Computed values

With HISS, we obtain for the (100) surface of strontium telluride SrTe₃ [P-42₁m, No. 113] (d_slab = 15.5 Å) an E_vac − E_CBM of 3.95 eV.